Pt₄Cu(110) slab in No. 87, 8.6 Å film
functional: DFT (PBEsol)
electronic DOS in a window of about ±0.2 eV centered on the Fermi energy: 1.465 states/eV per atom